hexagonal Ta2SiC (P63/mmc, hexagonal), (10-10) facet
functional: DFT (r2SCAN)
work function: 4.03 eV

orthorhombic Zr2O (Pbcn, orthorhombic), (102) facet
functional: DFT (r2SCAN)
work function: 3.56 eV

ε-Ag3Sn (Pmmn), (010) surface
functional: DFT (PBEsol)
work function: 4.37 eV

NbCoB2 (Pnma), (001) surface, no spin
functional: DFT (PBEsol)
work function: 4.75 eV